formula & space group & measured & functional & static dielectric constant \\
\hline
orthorhombic LaInO$_3$ & - & static permittivity 39 (perovskite) & r²SCAN & 24.6 \\
B$_6$As & R$\bar{3}$m & - & r2SCAN+rVV10 & 7.8 \\